First-principles data

compound; method; calculated band gap Eg [eV]
γ-F6Na2U; DFT-HSE06; 3.63